Simulation summary

When Mg3AlGaSe6 [R3m] is calculated with OFR2 (remark: doubtful: the gap is so narrow that the bands may be inverted), the hole effective mass (harmonic mean over directions) is 0.379 m₀.

We ran MS2 on SrCa2P2 [P-3m1] and found that its hole effective mass (harmonic mean over directions) is 0.746 m₀.

When KNaMg2As2 [P4mm] is calculated with r²SCAN (remark: doubtful), the hole effective mass (harmonic mean over directions) is 0.410 m₀.

When BeMg3S4 [P-43m] is calculated with r²SCAN (remark: doubtful), the hole effective mass (harmonic mean over directions) is 0.755 m₀.

We ran optPBE-vdW on CdZnAl2In2O8 [Cm] (remark: doubtful) and found that its hole effective mass (harmonic mean over directions) is 1.438 m₀.

When BaY2O4 [Fd-3m] is calculated with HSE06, the hole effective mass (harmonic mean over directions) is 1.332 m₀.

When AgCuCdSnS4 [I-4] is calculated with r²SCAN, the hole effective mass (harmonic mean over directions) is 0.238 m₀.

When W4SeS3Te4 [Cm] is calculated with SCAN, the hole effective mass (harmonic mean over directions) is 1.282 m₀.

When Sn3SSe5 [P3m1] is calculated with LDA, the hole effective mass (harmonic mean over directions) is 0.480 m₀.

When Ca3ZnO4 [Cmmm] is calculated with PBEsol (remark: doubtful), the hole effective mass (harmonic mean over directions) is 0.975 m₀.

When MgCdO2 [Pmmn] is calculated with TASK, the hole effective mass (harmonic mean over directions) is 1.280 m₀.

We ran r²SCAN on In2AlAs2Sb [Cm] (remark: doubtful) and found that its hole effective mass (harmonic mean over directions) is 0.105 m₀.

We ran r²SCAN on Ba3In2As3P [C2] and found that its hole effective mass (harmonic mean over directions) is 0.356 m₀, its maximum phonon frequency at Γ (simulation cell) is 295.2 1/cm and its ΔE_mix vs. C2/c Ba3In2P4 and C2/c Ba3In2As4 is -6.714 meV/atom.

We ran r²SCAN on Cu2GeCl6 [R-3] (remark: doubtful) and found that its hole effective mass (harmonic mean over directions) is 4.415 m₀.

We ran PBEsol on Al4BNP4 [R3m] and found that its hole effective mass (harmonic mean over directions) is 0.391 m₀.

We ran PBEsol on AuBS2 [P21] and found that its hole effective mass (harmonic mean over directions) is 0.681 m₀, its polycrystalline shear modulus in the Voigt-Reuss-Hill approximation is 36.26 GPa, its E_Hill is 91.91 GPa, its Poisson's ratio (Voigt–Reuss–Hill average) is 0.268 and its longitudinal sound velocity v_l (polycrystalline) is 4.198 km s⁻¹.

When TiSe2Br2 [C2/m] is calculated with rVV10, the hole effective mass (harmonic mean over directions) is 1.801 m₀, the polycrystalline shear modulus in the Voigt-Reuss-Hill approximation is 14.03 GPa, the E_Hill is 35.88 GPa and the Poisson's ratio (Voigt–Reuss–Hill average) is 0.279.

When NaAgCdSnS4 [I-4] is calculated with HSE06 (remark: doubtful), the hole effective mass (harmonic mean over directions) is 0.656 m₀.

When ThSe2Cl2 [C2/m] is calculated with r²SCAN+D3(BJ) (remark: doubtful), the hole effective mass (harmonic mean over directions) is 1.208 m₀.

We ran TASK on SnPbGe4S2Te4 [Cm] and found that its hole effective mass (harmonic mean over directions) is 0.100 m₀.

When CsRbCa2Bi2 [P4mm] is calculated with PBEsol (remark: doubtful), the hole effective mass (harmonic mean over directions) is 2.461 m₀.

We ran r²SCAN on BSiAsN4 [R3] and found that its hole effective mass (harmonic mean over directions) is 1.301 m₀.

We ran PBEsol on Zn5Se4Te [R3m] and found that its hole effective mass (harmonic mean over directions) is 0.242 m₀.

When CaGaInS4 [P4/nbm] is calculated with r²SCAN, the hole effective mass (harmonic mean over directions) is 0.830 m₀.